Calculated properties

formula & space group & case & functional & remark & result \\
\hline
Be$_{5}$Te$_{3}$Se$_{2}$ & I-4m2 & CB electrons & r2SCAN + spin-orbit coupling & - & Seebeck coefficient at 300 K (doping 1e+18 per cm³) -440 μV/K; Seebeck coefficient at 300 K (doping 1e+19 per cm³) -247 μV/K; Seebeck coefficient at 300 K (doping 1e+20 per cm³) -99 μV/K; Seebeck coefficient at 300 K (doping 1e+21 per cm³) -30 μV/K \\
Bi$_{3}$Se$_{4}$Br & C2/m & at 600 K & r2SCAN+rVV10 & - & lattice thermal conductivity within one 100 nm grain (a) 0.29 W/(m K); lattice thermal conductivity within one 100 nm grain (b) 0.69 W/(m K); lattice thermal conductivity within one 100 nm grain (c) 0.35 W/(m K) \\
Sb$_{2}$SiTe$_{4}$ & R-3m & - & r2SCAN+rVV10 & has imaginary modes & most imaginary phonon frequency -23 cm-1 \\
La2FeGaO6 & P21/c & at 600 K & r2SCAN+U & - & frequency below which heat is carried in 100 nm grains (50%) 65 cm-1; frequency below which heat is carried in 100 nm grains (90%) 339 cm-1 \\
Cr3B7O13Cl & F-43c & - & r2SCAN+U & - & highest phonon frequency 1284 cm-1; mean phonon frequency 615 cm-1; Debye temperature of the mean phonon frequency 1180 K; widest phonon gap 12 cm-1; zero point energy 114.4 meV/atom; isochoric specific heat at 298 K 0.680 J/(g K) \\
antarcticite (CaCl$_{2}$·6H$_{2}$O) & - & - & r2SCAN and r2SCAN+rVV10 & signs depend on the cell's orientation & ions' part of the Pockels coefficient (r41) -0.85 pm/V; ions' part of the Pockels coefficient (r11) -0.55 pm/V \\
La$_{2}$ScSbO$_{7}$ & Imma & - & r2SCAN & - & strongest infrared line 362 cm-1; strongest infrared line's intensity 1863 km/mol; total infrared intensity 10289 km/mol; highest polar longitudinal frequency 696 cm-1 \\
Ho2Cu(SO4)2(TeO3)2 & P-1 & - & r2SCAN and HSE06 & - & electronic permittivity 3.32; ionic permittivity 5.93; refractive index 1.82; birefringence 0.116; reflectance below the gap 0.085; electronic polarisability 28.8 Å³ per formula unit \\